Computed values

Q: What does ωB97X-D3(BJ) give for the pre-reactive complex for gas-phase ligand exchange between CoCl2 and Zn(C2H5)2 to form Co(C2H5)Cl and Zn(C2H5)Cl (quartet spin state)?
A: The length of the Co–Cl bond that is cleaved in the reaction is 2.17 Å, the Co-Cl Mayer bond order (bond broken by the reaction) is 0.88, the length of the Zn–C bond that is cleaved in the reaction is 1.98 Å, the Zn-C Mayer bond order (bond broken by the reaction) is 0.91, the Co-C internuclear distance for the bond formed in going from reactants to products is 3.56 Å and the MBO(Co–C) for the bond formed during the reaction is 0.00.